First-principles data

* Ta2VB6 (P6/mmm): r2SCAN lowest plasmon 23.34 eV
* CoPTa₄ (P4/mcc): r2SCAN lowest plasmon 19.71 eV, width of hyperbolic range 0.00 eV
* CaNiSrZn (R3m): r2SCAN+rVV10 lowest plasmon 4.24 eV, width of clear window above plasmon 0.00 eV
* NaZn13-type Co₁₃La: r2SCAN lowest plasmon 9.48 eV
* BPt (R3̄m): r2SCAN lowest plasmon 22.10 eV, width of hyperbolic range 0.00 eV